Computed values

Q: What does HSE06 give for In<sub>4</sub>Ni<sub>3</sub>Pd (Im-3m) (remark: doubtful: it includes the strain energy of another functional's geometry)?
A: The ΔE<sub>mix</sub> vs. Pm-3m PdIn and Pm-3m NiIn is 24.03 meV atom⁻¹.